* FeNbB₂ (Pnma, orthorhombic): r²SCAN intraband plasma frequency 2.35 eV, root-mean-square Fermi velocity 3.18 ×10⁵ m/s, ρ_0 × λ 30.0 ×10⁻¹⁶ Ω m², minimum plasma energy ħω_p 2.23 eV, ħω_p (max) 2.50 eV, ρλ product along the best axis 27.3 ×10⁻¹⁶ Ω m²